Computed values

| compound | case | functional | remark | result |
|---|---|---|---|---|
| Sr-substituted polar orthorhombic Hf₀.₅Zr₀.₅O₂ with Sr on 3.12% of cation sites and 1.56% of the O sites vacant to compensate it | stress-free, one quasi-random Zr16Hf15SrO63 cell | r²SCAN+rVV10 | - | mean BEC of Sr 2.65 e; mean BEC of Hf 5.23 e; mean BEC of Zr 5.30 e; mean BEC of O -2.63 e |
| P21/c monoclinic phase of ZrO₂ with Sr dopants at 3.12% of cation sites and charge-neutralizing O vacancies at 1.56% of sites | clamped to the polar phase's (001) plane at -1% biaxial strain, in its own lowest orientation, one quasi-random Zr31SrO63 cell | r²SCAN+rVV10 | - | mean BEC of Sr 2.70 e; mean BEC of Zr 5.28 e; mean BEC of O -2.64 e |
| Sr-substituted polar orthorhombic Hf₀.₂₅Zr₀.₇₅O₂ with Sr on 3.12% of cation sites and 1.56% of the O sites vacant to compensate it | stress-free, one quasi-random Zr24Hf7SrO63 cell | r²SCAN+rVV10 | - | mean BEC of Sr 2.65 e; mean BEC of Zr 5.32 e; mean BEC of Hf 5.28 e; mean BEC of O -2.65 e |
| tetragonal (P42/nmc) HfO2 with Sr on 6.25% of the cation sites and compensating vacancies on 3.12% of the O sites | stress-free, one quasi-random Hf30Sr2O62 cell | r²SCAN+rVV10 | the tetragonal cell is distorted, and is tetragonal only on average | mean BEC of Sr 2.60 e; mean BEC of Hf 5.19 e; mean BEC of O -2.59 e |
| t-Hf₀.₅Zr₀.₅O₂:Sr (P42/nmc) with 3.12% Sr on the cation sublattice and 1.56% charge-compensating V_O on the O sublattice | clamped to the polar phase's (001) plane at -1% biaxial strain, in its own lowest orientation, one quasi-random Zr16Hf15SrO63 cell | r²SCAN+rVV10 | - | mean BEC of Sr 2.63 e; mean BEC of Hf 5.27 e; mean BEC of Zr 5.40 e; mean BEC of O -2.67 e |
| Sr-substituted polar orthorhombic HfO₂ with Sr on 3.12% of cation sites and 1.56% of the O sites vacant to compensate it | (111) film at +1% biaxial strain, one quasi-random Hf31SrO63 cell | r²SCAN+rVV10 | - | mean BEC of Sr 2.64 e; mean BEC of Hf 5.17 e; mean BEC of O -2.59 e |
| Sr-substituted polar orthorhombic Hf₀.₅Zr₀.₅O₂ with Sr on 6.25% of cation sites and 3.12% of the O sites vacant to compensate it | (001) film at 0% biaxial strain, one quasi-random Hf15Zr15Sr2O62 cell | r²SCAN+rVV10 | - | mean BEC of Sr 2.64 e; mean BEC of Hf 5.19 e; mean BEC of Zr 5.26 e; mean BEC of O -2.61 e |
| 6.25 cat% Sr-doped t-ZrO₂ (P42/nmc) with charge-compensating vacancies on 3.12% of the oxygen sites and dopants filling, one after another, neighboring cation layers normal to the polar-phase b axis | stress-free, Zr30Sr2O62 cell | r²SCAN+rVV10 | - | mean BEC of Sr 2.62 e; mean BEC of Zr 5.40 e; mean BEC of O -2.70 e |